Computed values

crystal  method  remark  dens. [g/cm^3]  elastic modulus (E) [GPa]  avg. CN of cations  average bond length [Å]  energy of formation [eV per atom]
non-crystalline (Ta₂O₅)₀.₇₂₄(ZrO₂)₀.₂₇₆  r2SCAN+rVV10  a learned potential made the glass  7.304  95.232  5.750  1.985  -3.108
non-crystalline Si₀.₉₄La₀.₀₆O₀.₂₃₇N₁.₁₅₆  r2SCAN+rVV10  a learned potential made the glass  3.296  213.510  4.220  1.826  -1.397